Simulation summary

compound; symmetry; system; theory; remark; minimum In-P bond length in the P core [Å]; max. In-P bond length, P core [Å]
cubic InP; F-43m; 30° Shockley partial, Burgers vector 1/6⟨112⟩, line along ⟨110⟩, glide plane (111), core structure: glide set, unreconstructed, dipole array with cores 20 Å apart; DFT (r2SCAN); "not checked against measurements; the cell has little or no gap, so it may not be converged"; 2.49; 2.84